First-principles data

Ca3In2As4 in Pnnm, (010) surface, ending in Ca over As; r2SCAN+rVV10; azimuthally averaged tensile surface stress: 0.0 N/m
(100) BaCaCoN$_{2}$ surface in C2/m, outermost layer N, subsurface Ba, from the bulk band edges; HSE06 (remark: The ionisation energy lies outside the usual range, so it may be wrong); electron affinity: 0.93 eV
Ba$_{2}$Ge in Pnma, Li$_\text{i}$, in the growth limit that most favours this defect; r2SCAN with HSE06 band edges; formation energy E$_{f}$ of the defect with charge +1 for a Fermi level at the top of the valence band: 0.33 eV; formation energy E$_{f}$ of the defect with charge 0 for a Fermi level at the top of the valence band: 0.64 eV
SrSi$_{7}$N$_{10}$ in Pc, O$_\text{N}$, on the 2a site, fractional coordinates 0.2, 0.16, 0.33; r2SCAN with HSE06 band edges; (-/+) transition level above the valence band: 3.93 eV; (-/+) transition level below the conduction band: 1.40 eV
bixbyite In2O3 in Ia-3, Sn on In's site next to interstitial F; HSE06 (remark: Sn_In–F_i(+1) is lower with its parts further apart; shallow levels aren't counted); upper limit of the stable charge-state range: 1 e
(110) GdV$_{2}$Al$_{20}$ surface in Fd-3m, outermost layer half a layer of VAl, subsurface 2 Al; r²SCAN; electron work function: 4.25 eV
LaInS$_{3}$ in Pnma, S$_\text{In}$; r2SCAN with HSE06 band edges (remark: further charges may be stable); (+/2+) double donor level above the valence band: 0.18 eV; (+/2+) double donor level below the conduction band: 1.62 eV
LaV0.75Y0.25O3 in Pnma, random alloy; r2SCAN+U; mixing enthalpy ΔH$_{mix}$: 33.1 meV/atom; Ω (regular solution model): 0.883 eV per shared site; volumetric mass density: 6.33 g/cm^3; departure of the cell volume from Vegard's law (positive if larger): 0.8 %
(10-11) Sc$_{6}$MoO$_{12}$ surface in R-3, outermost layer 2 O, subsurface Sc; r²SCAN; γ$_{surf}$: 1.43 J/m2
B1 MgO, V$_\text{O}$-V$_\text{O}$; HSE06; total magnetic moment in charge state +4: 0 μ_B; total magnetic moment in charge state +3: 1 μ_B; total magnetic moment in charge state +2: 0 μ_B; total magnetic moment in charge state +1: 1 μ_B; total magnetic moment in charge state 0: 0 μ_B
α-quartz SiO$_{2}$ in P3$_{2}$21, As$_\text{Si}$-V$_\text{O}$; HSE06 (remark: the host may rearrange around As_Si–v_O(+2); As_Si–v_O(+2) may not be converged); total magnetic moment in charge state +2: 1 μ_B
Hf$_{0.886}$Zr$_{0.114}$S$_{2}$ in P-3m1, randomly substituted solid solution; r2SCAN+rVV10; formation enthalpy: -1.80 eV atom⁻¹
(001) Cu$_{2}$In$_{2}$SeS$_{3}$ surface in C2, outermost layer Cu, subsurface S, from the bulk band edges; r²SCAN; electron affinity: 4.93 eV
enargite Cu$_{3}$AsS$_{4}$, Cu$_\text{i}$ migration, ion charge: 1, path: the easiest that leads in all three directions; r2SCAN on a learned potential's paths; energy barrier for 3D migration: 0.22 eV
La$_{4}$Zr$_{3}$O$_{12}$ in P1, V$_\text{La}$, 1a position (0.1, 0.27, 0.57), optimal growth conditions for forming this defect; r2SCAN with HSE06 band edges (remark: further charges may be stable); formation energy E$_{f}$ of the defect with charge +3 for a Fermi level at the top of the valence band: 0.39 eV; formation energy E$_{f}$ of the defect with charge +2 for a Fermi level at the top of the valence band: 1.06 eV; formation energy E$_{f}$ of the defect with charge +1 for a Fermi level at the top of the valence band: 2.33 eV; formation energy E$_{f}$ of the defect with charge 0 for a Fermi level at the top of the valence band: 3.55 eV; formation energy E$_{f}$ of the defect with charge -1 for a Fermi level at the top of the valence band: 5.28 eV; formation energy E$_{f}$ of the defect with charge -2 for a Fermi level at the top of the valence band: 7.61 eV
c-BAs, V$_\text{B}$; HSE06; total magnetic moment in charge state 0: 3 μ_B; total magnetic moment in charge state -2: 1 μ_B; total magnetic moment in charge state -3: 0 μ_B